Computed values

## dissociative electron capture by gaseous CoBr3 to give CoBr2 + Br⁻
r2SCAN-D4//ωB97X-D3(BJ) results
remark: not checked against measurements
minimum energy thermochemically required for the reaction at 0 K: -1.23 eV

## amorphous InGaZnO4 of low density (5.53 g/cm³), O atom (neighbours Ga at 1.85 Å (which has 3 O), Zn at 1.94 Å (4 O), In at 2.12 Å (6 O); 2.89 Å from the defect) at an O vacancy (charge 0; the missing O was bonded to 1 In, 1 Ga and 1 Zn; nearest metals Ga at 1.6 Å, In at 1.8 Å, Zn at 1.9 Å, Zn at 3.1 Å and Zn at 3.1 Å)
LAK ΔSCF on r2SCAN geometries results
remark: not checked against measurements; a learned potential made the glass; includes a lasting rearrangement of the glass
O 1s core-level binding energy shift relative to the O average in the defect-free film: -0.42 eV

## rutile TiO2 with 1 Sr for Ti and 1 O vacancy in 16 formula units, lowest arrangement found, stress-free, space group Cm, the ideal rutile cell's axes a ≤ b, single domain at 0 K and fixed strain
DFT (LDA) results
remark: the same calculation in r2SCAN+rVV10 missed its lab check; the rutile cell is partly reconstructed; the rutile cell can't hold a distortion that may lower it; the cell is polar, so this may be a frozen ferroelectric's response; undoped rutile TiO2 comes out much too soft
large-signal permittivity along c over ±1 MV/cm: 189
induced dipole moment per unit volume at 1 MV/cm along +c or −c, whichever is dielectrically stiffer: 12.85 μC cm⁻²
stored energy density at 1 MV/cm along c (stiffer field polarity): 5.80 J/cm³
induced polarization at 1 MV/cm in the softer direction along the c axis: 20.47 μC cm⁻²
stored energy density W at E = 1 MV/cm (E ∥ c, softer sense): 8.99 J/cm³

## Mo vacancy near the interface of h-BN on monolayer MoS2, 3.1 Å into the monolayer MoS2 from interface 2, at a site bonded to 6 S
HSE06+D3(BJ) results
remark: one site in one model; the carrier is trapped on other atoms nearby; not converged with the cell's size; a broken-symmetry spin state; this method missed its lab check
vertical level above valence band of monolayer MoS2 (charge 0 to -1): 0.99 eV
reorganization energy in the final charge state, q = 0 → -1: 0.06 eV
vertical level above valence band of monolayer MoS2 (charge -1 to 0): 0.88 eV
reorganization energy in the final charge state, q = -1 → 0: 0.05 eV
mass-weighted distortion ΔQ (0/-1): 1.7 amu^½ Å

## reactant complex of the gas-phase ligand exchange Ru(MeCp)2 + AlH3 → RuH(MeCp) + AlH2(MeCp), singlet
ωB97X-D3(BJ) results
entropy relative to the separated reactants at 298 K and 1 bar: -129.3 J/(mol K)
net Hirshfeld charge on the first reactant moiety: 0.25 e

## clean Si0.5Ge0.5(001)-2×1, strained to the lattice of Si (−2.0%), reaction SiH3CH3(g) → SiH2CH3* + H* (dissociative adsorption) at the two atoms of one dimer (bare Si and bare Si), 2.36 nm² cell
rev-vdW-DF2//r2SCAN+rVV10 results
remark: r2SCAN+rVV10 missed its lab check on barriers; one random arrangement of the alloy
forward reaction barrier from the adsorbed state: 0.38 eV
apparent activation energy (TS relative to the separated reactants): -0.05 eV
reverse activation barrier Ea(rev): 1.96 eV
overall energy barrier (largest rise from any state to a later one): 0.38 eV

## wurtzite GaN with Zn on 2.08% of the cation sites and O on 2.08% of the anion sites, stress-free, one quasi-random Ga47ZnN47O cell, lowest unconstrained path found for polarization reversal in 48 formula units
DFT (LDA) results
remark: not checked against measurements
ΔEsw (switching barrier): 120.1 meV per formula unit

## fluorine incorporated at one Si lattice site 3.2 Å beneath the Mo3Si(110) surface (Si-terminated)
r2SCAN+rVV10 on rescaled rev-vdW-DF2 geometries results
remark: the same calculation in rev-vdW-DF2 missed its lab check on pure metals
E_f(F_Si) vs. HF(g) − 0.5 H2(g) and solid Si: 4.97 eV

## α-cristobalite SiO2(101) surface with a single-silanol density of 4.9 nm⁻², reaction O-SiH3* + H2O → O-SiH2(OH)* + H2 (co-reactant's ligand exchange; following O-H* + SiH3(NiPr2) → O-SiH3* + HNiPr2; the grafted Si is bonded to one O of the surface), 1.63 nm² cell
r2SCAN+rVV10 results
remark: this method missed its lab check on barriers
forward reaction barrier from the adsorbed state: 1.20 eV
apparent activation energy (TS relative to the separated reactants): 0.49 eV
reverse barrier height with respect to the products in their adsorbed state: 1.92 eV

## O(0.25 ML)/Co(0001)
RPBE results
remark: the added element's arrangement is assumed
vacuum work function: 5.3 eV

## oxygen vacancy in a TiN(111)/m-HfO2(001)/TiN(111) electrode stack, 7.4 Å from the electrode's outer plane at interface 1, in the monoclinic HfO2, at a site bonded to 3 Hf, 6.3×10¹³ per cm²
DFT (r2SCAN) results
remark: one site in one model
stable charge state for EF at the electrode Fermi level: 0.00 e
number of electrons the electrode gains from the defect, from Bader analysis: 0.01
shortest cross-vacancy Hf-Hf distance: 3.32 angstrom

## fluorinated rutile TiO2(110) with terminal and bridging F coverages of 5.2 and 5.2 nm⁻², surface O atom (bonded to 3 Ti; 1.9 Å below the surface's top heavy atom; one of 12 alike)
HSE06 ΔSCF on r2SCAN+rVV10 geometries results
remark: its lab check passed, but had no case like this; one of several forms of this termination; the surface is metastable, as it has a lower form
O 1s photoelectron peak position on a vacuum-referenced binding-energy scale calibrated with one experimental line: 537.63 eV
O 1s relative binding energy (substrate line set to zero): 0.40 eV

## the product complex of the gas-phase reaction Si(CH3)3(OCH3) + Si(OH)2(OSiH3)2 → Si(CH3)3(OSi(OH)(OSiH3)2) + CH3OH, singlet; second reactant: a molecular model of a geminal silanol; surface modeled: silica
ωB97X-D3(BJ) results
scissile Si–O bond distance: 4.22 angstrom
MBO(Si–O) for the bond broken during the reaction: 0.00
scissile H–O bond distance: 2.05 angstrom
MBO(H–O) for the bond broken during the reaction: 0.03
silicon–oxygen distance for the bond that the reaction forms: 1.67 angstrom
Mayer bond index of the Si-O bond that the reaction creates: 1.00

## the gas-phase dissociative ionization e⁻ + HSO2 → S(O)H + O⁺ + 2 e⁻
B2GP-PLYP-D3(BJ)//ωB97X-D3(BJ) results
remark: not checked against measurements
minimum energy thermochemically required for the reaction at 0 K: 17.39 eV

## β-Si3N4(0001) with 6.0 F and 6.0 NH per nm², ligand transfer F* + BCl3 → Cl* + BFCl2, which hands Cl to a top Si atom (originally bonded to 3 N and 1 F), 1.50 nm² cell
HSE06-D3(BJ)//r2SCAN+rVV10 results
remark: r2SCAN+rVV10 missed its lab check on barriers
intrinsic barrier from the adsorbed state: 1.58 eV
energy of the transition state relative to the isolated reactants: 1.16 eV
energy barrier of the back reaction from the adsorbed products: 1.49 eV
overall barrier including desorption (largest rise from any state to a later one): 1.58 eV

## one Rh atom on a substrate-free 1T-ZrS2 single layer with an isolated S vacancy in the upper atomic plane of S, where it lands from above, in a periodic sheet of 47 atoms
r2SCAN+rVV10 results
E_HOMO vs. vacuum level on the side with the atom: -5.64 eV
lowest unoccupied level relative to vacuum on the atom side: -5.21 eV

## wurtzite AlN with In on 8.33% of the cation sites, (0001) film at +3% biaxial strain, one quasi-random Al44In4N48 cell, uniform polarization reversal through the layered hexagonal structure
DFT (PBEsol) results
remark: not checked against measurements
ΔEsw (switching barrier): 229.7 meV per formula unit
energy of the polarization-reversed state with respect to the starting state, for a fixed dopant arrangement: 0.0 meV per formula unit
spontaneous polarization Ps (half the switched charge along c): 117.5 μC cm⁻²

## zinc-blende CdS, erbium dopant on a cadmium site (Er_Cd), in the growth that favours it most, with chemical potentials relative to the elements of -3.51 eV for Er and 0 eV for Cd
r2SCAN with HSE06 band edges results
remark: the guest's 4f shell is frozen; not checked against measurements
formation energy at the VBM for charge state +1: -0.93 eV
formation energy with the Fermi level at midgap: 0.12 eV

## the gas-phase reaction Ga(thd) → Ga + thd, thd: 2,2,6,6-tetramethyl-3,5-heptanedionato
a collision-limit estimate on r2SCAN-D4//PBE0-D3(BJ) results
remark: not checked against measurements
log10 k∞ (s⁻¹), upper bound, 200 °C: -29.0
log10 k∞ (s⁻¹), upper bound, 300 °C: -20.8
log10 k∞ (s⁻¹), upper bound, 400 °C: -15.0

## β-Ga2O3, lithium dopant on a gallium site (Li_Ga), tetrahedral Ga site, charge -2, no free-carrier scattering, 1e20 defects/cm³, axes b < c < a
r2SCAN + T-matrix and Boltzmann transport results
remark: this method missed its lab check on dopants that give free carriers; the defect's scattering is probably a little low; the change in the bonds probably reaches beyond the atoms calculated
lattice contribution to the thermal conductivity parallel to a at 300 K: 13.0 W m-1 K-1
lattice thermal conductivity along the b axis at 300 K: 20.0 W m-1 K-1
phonon thermal conductivity normal to the (001) plane at 300 K: 16.4 W m-1 K-1

## tetragonal (P42/nmc) ZrO2 doped with 6.25 at.% Ge (cation basis), clamped to the polar phase's (001) plane at -1% biaxial strain, in its own lowest orientation, one quasi-random Zr30Ge2O64 cell
HSE06 on r2SCAN+rVV10 geometries results
remark: not checked against measurements
highest occupied state relative to that of the polar Pca2_1 film (anion alignment): -0.15 eV
E_CBM − E_CBM(polar Pca21 film), aligned at the anions: 0.33 eV

## the gas-phase ion-pair formation e⁻ + GaF(OH)2 → Ga(OH)2⁺ + F⁻ + e⁻
CCSD(T)//ωB97X-D3(BJ) results
remark: not checked against measurements
minimum energy thermochemically required for the reaction at 0 K: 9.87 eV

## monoclinic (P21/c) Hf0.5Zr0.5O2 with Ti on 6.25% of the cation sites, stress-free, one quasi-random Hf15Zr15Ti2O64 cell
DFT (r2SCAN) results
tr(ε^S)/3 (static, relative): 20.1
smallest principal value of εr^S (static): 16.2
intermediate principal static dielectric constant (strain-clamped): 20.9
ε_max^S (static, largest principal value): 23.3

## gas-phase reaction AsH2(SMe) → AsH2 + SMe
a collision-limit estimate on ωB97M-V//PBE0-D3(BJ) results
remark: not checked against measurements
log10 k∞ (s⁻¹), upper bound, 200 °C: -8.1
log10 k∞ (s⁻¹), upper bound, 300 °C: -3.6
log10 k∞ (s⁻¹), upper bound, 400 °C: -0.5